DFT results

- ordered PbSi₀.₆Ge₀.₄ (space group Cm, no. 8): r²SCAN average of the 4 shortest interatomic distances from the Pb site 2.860 Å
- Pb₅Ge₄Si₇ (space group Pm, no. 6): r²SCAN average of the 4 shortest interatomic distances from the Pb site 2.839 Å
- PbIBr₂ (space group C2/m, no. 12): HSE06+D3 average of the 4 shortest interatomic distances from the Pb site 2.715 Å
- PbSi₆CGe₆ (space group Cm, no. 8): r²SCAN average of the 4 shortest interatomic distances from the Pb site 2.642 Å